DFT results

According to PBEsol, the (11-20) surface of InGaAl2N4 (P3m1) (8.1 Å film) has a valence band maximum below the vacuum level of 5.5 eV.

According to PW91, the (110) surface of BNbO4 (I41/amd) (6.7 Å film) (remark: doubtful: it includes the strain energy of another functional's geometry) has a specific surface energy of 1.3 J m⁻².

According to PET-MAD-S 1.6 (machine-learned potential), the WIrO4 (010) surface (Cmmm, No. 65) (t_film = 10.1 Å) has a specific surface energy of 1.1 J m⁻².

According to PBEsol, S substituting for Cl in Cs2ReCl6 (Fm-3m, No. 225) (1 out of 24) has a lattice constant a of 10.20 Å, an average nearest-neighbor distance at the doped site of 2.167 Å and a volume change per atom of -0.466 %.

At the HSE06 level, the Al2BAs3 (11-20) surface (P3m1, No. 156) (t_film = 3.8 Å) shows a calculated lowest direct bandgap of 2.325 eV.

At the PBEsol level, GeSi7 (C2/m) shows a lattice constant a of 25.35 Å, a unit-cell parameter b of 3.869 Å and a c of 6.695 Å.

According to LDA, ZrTiSi2 (Pmc21) (remark: doubtful: it includes the strain energy of another functional's geometry) has an E_f of -0.9 eV per atom.

According to MACE-MPA-0 (machine-learned potential), a neutral O vacancy (site 3 of 4) in TiRu2IrO8 (Cmm2, No. 35) (24-atom supercell, elemental reference states) has an E_f of 3.5 eV.

At the PET-MAD-S 1.6 (machine-learned potential) level, the (110) surface of zinc-blende ZnS (F-43m) (7.6 Å film) shows a specific surface energy of 0.5 J m⁻².

At the EAM (force field) level, the NiAl3 (11-20) surface (R-3m, No. 166) (t_film = 8.5 Å) shows a specific surface energy of 1.3 J m⁻².

According to PBEsol+D3(BJ), ordered Ba0.5Ca0.5 (Pm-3m, No. 221) has a calculated band gap of 0.0 eV.

At the PBEsol level, N substituting for O in a sheet of SnO (1 in 18) shows a lattice constant a of 3.794 Å, a height difference Δz between the highest and lowest atoms of 2.401 Å, an average distance from the dopant site to its 4 nearest neighbors of 2.188 Å and a relative change in area per atom of 0.727 %.

According to SCAN, a sheet of BN (P-6m2) (1 layer) has a valence band maximum below the vacuum level of 6.1 eV.

At the MACE-MPA-0 (machine-learned potential) level, Au substituting for Ni in HfNi2Si2 (I4/mmm, No. 139) (1 out of 10) shows a substitutional energy of 1.5 eV.

According to B3LYP, SnTiO4 (P312, No. 149) has a calculated band gap of 5.3 eV.

At the r²SCAN level, the LiRuGa2 (110) surface (Fm-3m, No. 225) (t_film = 4.3 Å) (remark: doubtful: it includes the strain energy of another functional's geometry) shows a specific surface energy of 1.0 J m⁻².

At the PBEsol level, the (100) surface of CuZnAl4 (I422) (9.3 Å film) (remark: doubtful: it includes the strain energy of another functional's geometry) shows a specific surface energy of 1.2 J m⁻².

According to PBE+D3(BJ), a free-standing 2D crystal of MoAsBr (R3m, No. 160) (2-layer slab) has a cleaving energy of 0.9 J m⁻².

At the PET-MAD-S 1.6 (machine-learned potential) level, PdZnAl4 (R-3m) shows an E_f of -0.4 eV per atom.

At the LDA level, Sb substituting for Pb (next to 6 S) in Pb3S2Se (P-3m1, No. 164) (1 out of 12) (remark: doubtful: it includes the strain energy of another functional's geometry) shows a substitutional energy of 1.1 eV.

At the HSE06@PBE level, the In2GaN3 (100) surface (Cmc21, No. 36) (t_film = 10.4 Å) shows an E_vac − E_CBM of 4.6 eV.

According to optB88-vdW, CuAuAgSn (F-43m, No. 216) (remark: doubtful: it includes the strain energy of another functional's geometry) has an enthalpy of mixing ΔH_mix from the Fm-3m end members Cu2AgSn and Au2AgSn of 25.01 meV per atom.

At the LDA+SOC level, a free-standing 2D crystal of MoSSe (P-3m1, No. 164) (2-layer slab) shows an E_vac − E_CBM of 4.9 eV.

At the PBE level, PdNi3GeSi (P21/m, No. 11) shows a lattice constant a of 5.063 Å, a unit-cell parameter b of 3.749 Å, a c of 7.847 Å, a ρ of 8.545 g/cm³, an average nearest-neighbour interatomic distance of 2.372 Å and an angle β between the conventional lattice vectors a and c of 90.94 deg.

According to PET-OMAD-S+D3(BJ) (machine-learned potential), BiSbSeTe2 (Pm, No. 6) (remark: without LO-TO splitting) has a top zone-centre optical mode of 164 cm-1.

According to PET-MAD-S 1.6+D3(BJ) (machine-learned potential), the zinc blende GaP (110) surface (t_film = 7.7 Å) has a specific surface energy of 1.0 J m⁻². In experiments on the (110) surface of GaP (F-43m), the surface energy is 1.9 J/m² (zinc-blende, (110) face).

According to PBE, the MnP-type PtSi (001) surface (t_film = 11.9 Å) has a work function φ of 4.7 eV. Experiment gives PtSi (Pnma) a work function of 4.97 eV.

At the RPBE level, a Sn substitutional (site 1 of 2) in R8 Ge (R-3, No. 148) (6.25% Sn-doped) shows a D(E) averaged from about 0.4 eV below to about 0.4 eV above E_F of 0.164 states/eV per atom.

At the HSE06@PBE level, the CaMg2Sb2 (0001) surface (P-3m1, No. 164) (t_film = 7.5 Å) shows a valence band maximum below the vacuum level of 4.3 eV.

According to SevenNet-l3i5+D3(BJ) (machine-learned potential), F substituting for O in AlOCl (Pmmn, No. 59) (1 out of 8) has a substitutional energy of 1.3 eV.

According to HSE06@PBE, the InGaAlAs3 (010) surface (Imm2, No. 44) (t_film = 8.3 Å) has a valence band maximum below the vacuum level of 5.4 eV.

At the PBE+D3(BJ) level, WReSe4 (Cm, No. 8) shows an average interlayer distance d of 6.421 Å.